Calculated properties

Calculations on the gas-phase ion-pair formation e⁻ + SnMe3Br → SnMe2Br⁺ + CH3⁻ + e⁻ with B2GP-PLYP-D3(BJ)//ωB97X-D3(BJ) (remark: not checked against measurements) yield a thermochemical reaction threshold ΔE(0 K) of 9.78 eV.